Calculated properties

one F atom on free-standing graphene with a divacancy whose 4 rim atoms each carry one H (TS geometry for crossing the membrane) was studied in r2SCAN+rVV10 (remark: the highest hop lies on one face, not in the crossing), where its guest harmonic frequency ω (highest mode, sheet held rigid) equals 229 cm⁻¹ and its 2nd highest harmonic normal-mode frequency of the guest with all host atoms fixed equals 195 cm⁻¹.